DFT results

Within MACE-MPA-0+D3(BJ) (machine-learned potential), monoclinic Al4Ga4N7P [Cm, monoclinic] is found to have a volume of 12.0 Å³ per atom.
Within PET-OMat-S (machine-learned potential), GaYN2 [R3m] is found to have a bulk modulus of 114 GPa.
Within DFT-PBE, monoclinic ZnPdMg4 [C2/m, monoclinic] (uniaxial [010] strain of -1%) is found to have a volume of 18.6 Å³ per atom.
Within DFT (LDA), orthorhombic germanium difluoride [Pnma, orthorhombic] ((001) biaxial strain, ε∥ = +1.5%, ε⊥ = 0) is found to have an electron effective mass of 1.04 electron masses.
Within r2SCAN+rVV10, Ti2Ni2GeSi3 [Pm] is found to have a density of states within about 0.2 eV of the Fermi level of 0.579 states/eV per atom.
Within DFT-PBEsol, orthorhombic CoMnB2 [Pmn2_1, orthorhombic] is found to have a formation energy of -0.48 eV per atom.
Within LAK, tetragonal CPb9 [I-4, tetragonal] is found to have a density of states within about 0.2 eV of the Fermi level of 0.538 states/eV per atom.
rhombohedral In3Pt2Zn [R3m, rhombohedral] (using the MgPt2In3 cell parameters) was studied in WC, where its density of states within about 0.2 eV of the Fermi level equals 0.424 states/eV per atom.